Computed values

When a (100)-oriented film of CrNa3O4 (about 10 Å thick (on the ordered crystal's own axes)) is calculated with MS-B86bl, the E_vac − EF is 2.95 eV. When the (010) surface of BiPd4As3 (Imm2) (6.0 Å film) is calculated with DFT-PBEsol, the E_vac − EF is 5.00 eV. We ran vdW-DF-C09 on the (110) surface of Ni8Sb (I4/mmm) (10.6 Å film) and found that its E_vac − EF is 4.72 eV. When a (101) film of LaSc5Zn4 (about 10 Å thick (on the ordered crystal's own axes), with Zr for the outermost Sc) is calculated with DFT-r2SCAN, the E_vac − EF is 3.66 eV. We ran DFT-r2SCAN on the (110) surface of InCsBr3 (P-1) (8.4 Å film) and found that its E_vac − EF is 4.86 eV. When the (101) surface of Zn2CuY3 (P4/mmm) (6.6 Å film) is calculated with DFT-r2SCAN, the E_vac − EF is 3.69 eV. We ran r2SCAN+rVV10 on the (100) surface of CoSn2 (I4/mcm) (12.6 Å film) and found that its E_vac − EF is 4.43 eV. We ran DFT-PBEsol on the (101) surface of Zr4PtGa (P4/mcc) (4.2 Å film) and found that its E_vac − EF is 3.82 eV. We ran TASK on a (11-20) film of YbHg2 (about 10 Å thick, with Ag for the outermost Hg) and found that its E_vac − EF is 3.06 eV. We ran DFT-HSE06 on the (100) surface of Cu2AgMg (I-4m2) (5.8 Å film) (remark: doubtful) and found that its E_vac − EF is 4.12 eV. We ran DFT-HSE06 on the (100) surface of Ir8Pt (I4/mmm) (16.3 Å film) and found that its E_vac − EF is 4.81 eV. We ran DFT-r2SCAN on the (001) surface of PuB12 (Fm-3m) (11.1 Å film) and found that its E_vac − EF is 5.27 eV.